First-principles data

gaseous Y(SH)3⁻ (doublet, anion of: tris(sulfanyl)yttrium) was studied in ωB97X-D3(BJ), where its minimum Y–S distance between central atom and ligand equals 2.590 angstrom, its maximum centre-to-ligand Y–S distance equals 2.602 angstrom, its minimum S-Y-S angle equals 110 ° and its θ<sub>max</sub>(S–Y–S) equals 121 °.